compound	system	method	remark	log10 of the forward rate coefficient in s⁻¹ at 200 °C	log10 of the forward rate coefficient in s⁻¹ at 300 °C	log10 of the forward rate coefficient in s⁻¹ at 400 °C
ligand-loss step (cyclo[CCHCHCHCH])Rh(COD)(ad) → cyclo[CCHCHCHCH](ad) + Rh(COD)(ad) on the (211) facet of Rh	cod: 1,5-cyclooctadiene	harmonic transition-state theory on rev-vdW-DF2	this method missed its lab check on barriers; an adsorbate's ring lies on the surface, and has nearly left its metal; no saddle, and the path may rise further	7.5	8.5	9.2